DFT results

At the rev-vdW-DF2 level, the band of the rock of CH3 bonded to Ru and Si (mixed with the rock of CH3 bonded to Si; the highest in wavenumber of 3 such; one mode per cell) at the reacting site before the step SiMe3* → SiMe2* + Me* (earlier: SiMe3(NMe2) dissociates at its bond to NMe2) on clean Ru(0001) (in-plane cell area of 1.0 nm²) (remark: not checked against measurements) shows a per-cell infrared absorption intensity for light polarized normal to the surface of 29 km/mol.